Computed values

crystal & space group & case & method & remark & result \\
\hline
Ru$_3$Ni & No. 187 & Fe replacing Ni, (0001)-oriented, in-plane biaxial strain of +1%, 1 of 9 sites doped & DFT (r2SCAN) & - & mean density of states in a window of roughly ±0.4 eV centred on E$_F$ 0.969 states/eV per atom; spin polarisation of the electronic states near the Fermi level -11.56 %; total magnetic moment per cell 5.758 μB; maximum atom-resolved spin moment 3.140 μB \\
W2MoN3 & P-6m2 & neutral W-on-Mo antisite, 24-atom cell & DFT (PBE) & - & mean density of states in a window of roughly ±0.4 eV centred on E$_F$ 0.472 states/eV per atom \\
WN & No. 194 & In replacing W (site 2 of 2), 1 out of 16 & PW91 & - & mean density of states in a window of roughly ±0.4 eV centred on E$_F$ 0.316 states/eV per atom \\
CrN & No. 139 & O replacing N, 1 out of 16 & DFT (PBE) & doubtful & mean density of states in a window of roughly ±0.4 eV centred on E$_F$ 0.466 states/eV per atom \\
Cu7Zn & P2/m & Cd substituting for Cu (site 1 of 5), 1 in 28 & DFT (PBEsol) & - & mean density of states in a window of roughly ±0.4 eV centred on E$_F$ 0.303 states/eV per atom \\
In4As2NSb & Pm & - & PBEsol+D3(BJ) & - & mean density of states in a window of roughly ±0.4 eV centred on E$_F$ 0.154 states/eV per atom \\
CaGa$_2$GeTe & No. 186 & neutral Ga-on-Te antisite, supercell of 30 atoms & DFT (PBEsol) & - & mean density of states in a window of roughly ±0.4 eV centred on E$_F$ 0.249 states/eV per atom \\
GeSi$_2$C$_2$Sn & No. 156 & Ga replacing Si (next to 4 Ge), 8.33% Ga-doped & DFT (PBE) & - & mean density of states in a window of roughly ±0.4 eV centred on E$_F$ 0.136 states/eV per atom \\
PtNi$_3$Si$_4$ & No. 6 & neutral vacant Ni site (site 3 of 3), supercell of 32 atoms & DFT (PBE) & - & mean density of states in a window of roughly ±0.4 eV centred on E$_F$ 0.309 states/eV per atom \\
W$_2$MoSi$_6$ & No. 69 & neutral Mo-on-Si antisite (next to 3 Mo, 5 Si and 2 W), supercell of 27 atoms & DFT (PBEsol) & doubtful & mean density of states in a window of roughly ±0.4 eV centred on E$_F$ 0.336 states/eV per atom \\
LiPtIn$_2$ & No. 225 & - & DFT (PBE) & - & mean density of states in a window of roughly ±0.4 eV centred on E$_F$ 0.261 states/eV per atom \\
HfB$_2$ & No. 164 & neutral interstitial N atom, supercell of 54 atoms & DFT (PBEsol) & - & mean density of states in a window of roughly ±0.4 eV centred on E$_F$ 0.120 states/eV per atom \\
NbMoS2Se2 & P-6m2 & neutral Mo vacancy, 24-atom cell & GFN1-xTB (tight binding) & doubtful: it relaxed to a cell whose proportions differ from the given one's by over 8% & mean density of states in a window of roughly ±0.4 eV centred on E$_F$ 0.830 states/eV per atom \\
PtPdGeSi & No. 31 & - & DFT-LDA & - & mean density of states in a window of roughly ±0.4 eV centred on E$_F$ 0.274 states/eV per atom \\
RuRhAgAl & No. 216 & neutral vacant Ru site, supercell of 32 atoms & DFT (PBEsol) & - & mean density of states in a window of roughly ±0.4 eV centred on E$_F$ 1.015 states/eV per atom \\
WSi$_2$C$_3$ & No. 156 & B replacing C (site 4 of 6), 1 out of 24 & DFT (PBE) & - & mean density of states in a window of roughly ±0.4 eV centred on E$_F$ 0.283 states/eV per atom \\
SnGeS2TeSe & - & sheet & revPBE+D3 & - & mean density of states in a window of roughly ±0.4 eV centred on E$_F$ 0.291 states/eV per atom \\
TaNb$_3$N$_4$ & No. 42 & B replacing N (next to 4 Nb and 2 Ta), 8.33% B-doped & DFT (PBEsol) & - & mean density of states in a window of roughly ±0.4 eV centred on E$_F$ 0.275 states/eV per atom \\
B2 ScAl & Pm-3m & - & AM05 & - & mean density of states in a window of roughly ±0.4 eV centred on E$_F$ 0.486 states/eV per atom \\
WMoN2 & Cmce & neutral N vacancy (next to 4 Mo and 2 W), 32-atom cell & DFT (PBE) & - & mean density of states in a window of roughly ±0.4 eV centred on E$_F$ 0.410 states/eV per atom \\
ThRh$_2$Si$_2$ & No. 139 & Al replacing Si, 1 out of 10 & DFT (PBEsol) & - & mean density of states in a window of roughly ±0.4 eV centred on E$_F$ 0.532 states/eV per atom \\
InMnO3 & P63/mmc & neutral In-on-Mn antisite, 30-atom cell & DFT (PBEsol) & not the ground state & mean density of states in a window of roughly ±0.4 eV centred on E$_F$ 0.134 states/eV per atom; spin polarisation of the electronic states near the Fermi level 24.23 %; total magnetic moment per cell 19.24 μB; maximum atom-resolved spin moment 3.031 μB \\
Pt$_3$S$_2$Se$_4$ & No. 164 & neutral Se-on-Pt antisite (next to 3 S and 3 Se), supercell of 36 atoms & DFT (r2SCAN) & doubtful: the average over energy may be far from the value at the Fermi level itself, and can even change the other way & mean density of states in a window of roughly ±0.4 eV centred on E$_F$ 0.191 states/eV per atom \\
TaSiC$_2$ & No. 156 & vanadium replacing Si (site 3 of 3), 1 out of 9 & DFT (PBEsol) & - & mean density of states in a window of roughly ±0.4 eV centred on E$_F$ 0.316 states/eV per atom \\
HfZrMo2Si2 & Pmc21 & neutral O interstitial, 24-atom cell & DFT (PBEsol) & - & mean density of states in a window of roughly ±0.4 eV centred on E$_F$ 0.453 states/eV per atom \\
MoN & No. 194 & - & RPBE & - & mean density of states in a window of roughly ±0.4 eV centred on E$_F$ 0.425 states/eV per atom \\
K2MoO6Ru & P4/mmm & neutral hydrogen at an interstitial site (H_i), cell size N_atoms = 30 & DFT (PBE) & - & mean density of states in a window of roughly ±0.4 eV centred on E$_F$ 0.318 states/eV per atom \\
Ir3Ge7-type Mo$_3$Sb$_7$ & - & Cd replacing Sb (7-fold site), 7.14% Cd-doped & DFT (PBEsol) & doubtful: the average over energy may be far from the value at the Fermi level itself, and can even change the other way & mean density of states in a window of roughly ±0.4 eV centred on E$_F$ 0.659 states/eV per atom \\
Pt$_2$CuAl & No. 123 & - & DFT (r2SCAN) & - & mean density of states in a window of roughly ±0.4 eV centred on E$_F$ 0.216 states/eV per atom \\
CdZnO$_2$ & No. 123 & neutral Zn-on-Cd antisite, supercell of 32 atoms & DFT (PBEsol) & doubtful & mean density of states in a window of roughly ±0.4 eV centred on E$_F$ 0.039 states/eV per atom \\
MoGeSi & I4mm & - & r2SCAN+rVV10 & - & mean density of states in a window of roughly ±0.4 eV centred on E$_F$ 0.135 states/eV per atom \\
TaAl$_4$ & No. 12 & - & LAK & - & mean density of states in a window of roughly ±0.4 eV centred on E$_F$ 0.430 states/eV per atom \\